Computed values

DFT-PBEsol run on Ti3Ru3IrPt2Sn3 (space group Imm2, orthorhombic), +1.5% uniaxial deformation along [100] finished: energy relative to the unstrained cell = 1.604 meV/atom, uniaxial stress, positive in tension = 2.265 GPa
PET-MAD-S 1.6 (machine-learned potential) run on Sc3Ga2Al3P8 (space group Cmm2, orthorhombic), +1.6% isotropic strain within the (001) plane finished: energy relative to the unstrained cell = 3.156 meV/atom, mean in-plane stress, positive in tension = 1.388 GPa
DFT-PBEsol run on RbYIn2Br6 (space group R3, rhombohedral), -1.6% isotropic strain within the (10-10) plane finished: energy relative to the unstrained cell = 0.453 meV/atom, mean in-plane stress, positive in tension = -0.102 GPa
PET-OMat-S+D3(BJ) (machine-learned potential) run on InGaPSb (space group P2221, orthorhombic), +3% isotropic strain within the (001) plane finished: energy relative to the unstrained cell = 11.02 meV/atom, mean in-plane stress, positive in tension = 2.081 GPa
MACE-MPA-0 (machine-learned potential) run on MnFe2Ni (space group P4/mmm), +0.8% biaxial strain in the (001) plane finished: energy relative to the unstrained cell = 1.210 meV/atom, mean in-plane stress, positive in tension = 2.137 GPa
rigid-ion Morse (force field) run on ilmenite-type zinc metastannate, +1% uniaxial deformation along [0001] finished: energy relative to the unstrained cell = 0.698 meV/atom, uniaxial stress, positive in tension = 1.988 GPa
EAM (force field) run on Fe2Pd3Pt2Ni (space group Amm2, orthorhombic), under uniaxial strain of -4.5% in the [010] direction, other dimensions fixed finished: energy relative to the unstrained cell = 29.39 meV/atom, uniaxial stress, positive in tension = -16.40 GPa
DFT-PBEsol run on Li2HgSnS2Te2 (space group C2, monoclinic), +1.8% [010]/[001] shear strain finished: energy relative to the unstrained cell = 0.510 meV/atom, shear stress = 0.335 GPa